single Co adatom on the Al(111) surface alloy with 25 at.% Mn in the outermost layer | transition-state theory on RPBE (remark: not checked against measurements; a lower route may have been missed; a lower site may have been missed; the adatom is metastable, as it's lower once it enters or rearranges the surface; the adatom is partly embedded, or the surface buckles under it; functionals disagree on its spin; the added element's arrangement is assumed; the prefactor is assumed, and may be tenfold off) | adatom-surface atom exchange rate per path at 25 °C: 1e+10 s⁻¹ | adatom-surface atom exchange rate per path at 100 °C: 4.7e+10 s⁻¹ | adatom-surface atom exchange rate per path at 250 °C: 2.9e+11 s⁻¹
a single Na adatom on Cu(110) | transition-state theory on PBEsol with r2SCAN+rVV10's prefactor (remark: the same calculation in r2SCAN+rVV10 missed its lab check on barriers; the prefactor is assumed, and may be tenfold off) | adatom-surface atom exchange rate per path at 25 °C: 0.079 s⁻¹ | adatom-surface atom exchange rate per path at 100 °C: 37 s⁻¹ | adatom-surface atom exchange rate per path at 250 °C: 41000 s⁻¹ | adatom-surface atom exchange rate per path at 400 °C: 2e+06 s⁻¹
lone W adatom on 3% biaxially compressed Pt(111) | transition-state theory on PBEsol (remark: not checked against measurements; the prefactor is assumed, and may be tenfold off) | adatom-surface atom exchange rate per path at 25 °C: 0.00027 s⁻¹ | adatom-surface atom exchange rate per path at 100 °C: 0.66 s⁻¹ | adatom-surface atom exchange rate per path at 250 °C: 5200 s⁻¹ | adatom-surface atom exchange rate per path at 400 °C: 790000 s⁻¹
Cr/Rh(110) (single adatom) | transition-state theory on RPBE with PBEsol's prefactor (remark: the same calculation in r2SCAN+rVV10 missed its lab check on barriers; the prefactor is assumed, and may be tenfold off) | adatom-surface atom exchange rate per path at 25 °C: 2900 s⁻¹ | adatom-surface atom exchange rate per path at 100 °C: 160000 s⁻¹ | adatom-surface atom exchange rate per path at 250 °C: 1.5e+07 s⁻¹ | adatom-surface atom exchange rate per path at 400 °C: 1.9e+08 s⁻¹
Al/Pd(100) (single adatom) | transition-state theory on RPBE with PBEsol's prefactor (remark: the same calculation in r2SCAN+rVV10 missed its lab check on barriers; the program warned about an electronic state; the slab's magnetism may be an artefact; the prefactor is assumed, and may be tenfold off) | adatom-surface atom exchange rate per path at 25 °C: 5.5e+06 s⁻¹ | adatom-surface atom exchange rate per path at 100 °C: 9.5e+07 s⁻¹ | adatom-surface atom exchange rate per path at 250 °C: 2.5e+09 s⁻¹ | adatom-surface atom exchange rate per path at 400 °C: 1.5e+10 s⁻¹
Pd/Au(100) (single adatom) | transition-state theory on PBEsol with r2SCAN+rVV10's prefactor (remark: the same calculation in r2SCAN+rVV10 missed its lab check on barriers; the prefactor is assumed, and may be tenfold off) | adatom-surface atom exchange rate per path at 25 °C: 270000 s⁻¹ | adatom-surface atom exchange rate per path at 100 °C: 7e+06 s⁻¹ | adatom-surface atom exchange rate per path at 250 °C: 2.9e+08 s⁻¹ | adatom-surface atom exchange rate per path at 400 °C: 2.3e+09 s⁻¹
Pt/Nb(100) (single adatom) | transition-state theory on PBEsol with r2SCAN+rVV10's prefactor (remark: the same calculation in r2SCAN+rVV10 missed its lab check on barriers; the prefactor is assumed, and may be tenfold off) | adatom-surface atom exchange rate per path at 25 °C: 4.5e-09 s⁻¹ | adatom-surface atom exchange rate per path at 100 °C: 6.3e-05 s⁻¹ | adatom-surface atom exchange rate per path at 250 °C: 3.4 s⁻¹ | adatom-surface atom exchange rate per path at 400 °C: 1400 s⁻¹
Co adatom on pseudomorphic 2 ML Ag/Mo(110) | transition-state theory on PBEsol with r2SCAN+rVV10's prefactor (remark: not checked against measurements; the added element's arrangement is assumed; the prefactor is assumed, and may be tenfold off) | adatom-surface atom exchange rate per path at 25 °C: 0.061 s⁻¹ | adatom-surface atom exchange rate per path at 100 °C: 35 s⁻¹ | adatom-surface atom exchange rate per path at 250 °C: 49000 s⁻¹ | adatom-surface atom exchange rate per path at 400 °C: 2.7e+06 s⁻¹